{"formula": "hexagonal BaZn(BO3)F", "sg": "P-6", "xc": "r²SCAN", "B_0 [GPa]": 92}
{"formula": "orthorhombic KCaBr3", "sg": "Pnma", "xc": "G0W0 with spin-orbit coupling", "theoretical band gap E_g [eV]": 7.4}
{"formula": "rhombohedral GaGeSe", "sg": "R-3m", "xc": "evGW0 from r2SCAN", "smallest direct gap from eigenvalue self-consistent GW0 [eV]": 1.26}
{"formula": "monoclinic Na2MnO3", "sg": "C2/m", "case": "face: (0 0 1)", "xc": "r2SCAN+rVV10", "⟨γ⟩_Wulff [J/m²]": 0.901, "fractional area of the dominant set of symmetry-equivalent faces on the Wulff polyhedron [%]": 64, "equilibrium crystal shape (ECS) flatness": 1.01, "elongation of the equilibrium crystal habit": 1.07, "sphericity (Wulff construction)": 0.82, "nanoparticle formation energy (size 5 nm) [eV per atom]": -1.958}
{"formula": "Bi2O2Se", "sg": "I4/mmm", "xc": "optB86b-vdW", "mass per unit volume [g/cc]": 9.41, "energy above the convex hull of competing phases [meV atom⁻¹]": -63}
{"formula": "(100) monoclinic TmPt3Si2 surface", "sg": "C2/m", "xc": "r²SCAN", "γ_surf [J/m²]": 1.6}
{"formula": "hexagonal CaGa2P2", "sg": "P63/mmc", "xc": "r²SCAN", "B_0 [GPa]": 71}
{"formula": "beta-InSe", "sg": "P63/mmc", "case": "Pt incorporated on the In sublattice (PtIn)", "xc": "the study of a defect (r2SCAN+rVV10, against HSE06's band edges)", "ΔE_f of the defect at midgap under optimal growth conditions for its formation [eV]": 2.36}